[PBE+D3(BJ)] ordered WS1.5Se0.5 (space group P3m1): static k value = 12.2
[GGA-PBEsol] PdPtAs4 (space group C2), 2 + 2 superlattice (remark: doubtful): static k value = 30.0
[GGA-PBE] YLaO3 (space group P3m1), (1,1) superlattice: static k value = 24.3; vs experiment: YLaO3 (Pnma): static permittivity 29 (film, La2O3 and Y2O3 combined 1:1)
[BLYP] rock-salt AgCl (space group Fm-3m): static k value = 19.6; vs experiment: static permittivity 12.3 (rock salt (B1), at 1 MHz)
[GGA-PBEsol] matlockite-type BaFBr (space group P4/nmm): static k value = 9.1
[PBE+D3(BJ)] MoSTe (space group P63mc): static k value = 17.7
[GGA-PBEsol] PtAs2 (space group C2/c) (remark: doubtful): static k value = 27.9
[GGA-PBEsol] FeSeS (space group P21212), 2 + 2 superlattice (remark: doubtful): static k value = 32.5